DFT results

We ran HSE on AuCu3 (Pmm2) (remark: doubtful: it includes the strain energy of another functional's geometry) and found that its ΔHf is -0.01 eV/atom. Measurements on AuCu3 (phase not stated) find a formation enthalpy of -6.84 kcal/mol (298.15 K).

When CrMnCoSi (F-43m) is calculated with HSE (remark: doubtful: it includes the strain energy of another functional's geometry), the ΔHf is -0.21 eV/atom.

We ran vdW-DF on YScCTe (P-3m1) and found that its ΔHf is -0.99 eV/atom.

When Sr4Ga2Al (R-3m) is calculated with SevenNet-0 (machine-learned potential), the ΔHf is -0.22 eV/atom.